First-principles data

DFT-PBE gives O6PbSrTiZr (Pmm2, #25) a mean separation ⟨d⟩ between strontium and its 4 closest neighbors of 2.622 angstrom.